{"compound": "(101) surface of α-cristobalite SiO2 with Si-CH3 groups at a coverage of 4.9 nm⁻²", "system": "surface Si atom (bonded to 3 O, and to O of the adsorbate; 2.3 Å below the adsorbate-free surface's top heavy atom) beside reacted RuO4 (turned into CH3O4Ru (with CH3 from the slab, on Si)), coverage = 0.61/nm2", "method": "r2SCAN+rVV10", "remark": "other products may be lower", "d_min(Si–O) [Å]": 1.60, "largest bonded Si–O distance [Å]": 1.62, "Si–O bond length to the adsorbate [Å]": 1.64}
{"compound": "a-InGaZnO4 (6.9 OH/nm²)", "system": "Si atom (in C4H11O3Si; bonded to 3 O, and to O of the surface) of the adsorbed product of the step O-Si(OEt)3* + H2O → O-Si(OH)(OEt)2* + EtOH (earlier: Si(OEt)4 binds at O-H and loses OEt as EtOH), coverage = 0.86/nm2", "method": "r2SCAN+rVV10", "remark": "one small patch, and a learned potential made the glass; the surface is metastable, as it has a lower form; the product may have lower forms", "d_min(Si–O) [Å]": 1.63, "largest bonded Si–O distance [Å]": 1.64, "Si(adsorbate)-O(surface) bond distance [Å]": 1.60, "height h above the top non-H atom of the adsorbate-free slab [Å]": 0.6}